DFT results

formula & space group & theory & result \\
\hline
KCu2H3Se2O10 & #12 & r2SCAN & elastic constant (C44) 31.8 GPa; elastic constant (C55) 36.8 GPa; elastic constant (C66) 23.6 GPa; elastic constant (C15) 21.9 GPa; elastic constant (C25) -1.9 GPa; elastic constant (C35) 3.3 GPa \\
Pb2NbO2(SeO3)2Cl & #4 & r2SCAN & electrons per atom (filled shells, Pb 6s) 1.9; band centre from the valence band top (filled shells, Pb 6s) -5.35 eV; electrons per atom (filled shells, Pb 6p) 0.9; band centre from the valence band top (filled shells, Pb 6p) -2.79 eV; electrons per atom (filled shells, Nb 4d) 2.6; band centre from the valence band top (filled shells, Nb 4d) -3.73 eV \\
Ag2FeInO4 & #164 & r²SCAN+U & mean Bader basin volume (Ag) 19.8 Å³; mean Bader basin volume (Fe) 8.2 Å³; mean Bader basin volume (In) 11.1 Å³; mean Bader basin volume (O) 12.5 Å³ \\
TlNiGaO4 & Imma & r²SCAN+U & sizes of spin moments (with spin-orbit coupling, Ni) 1.70 μB \\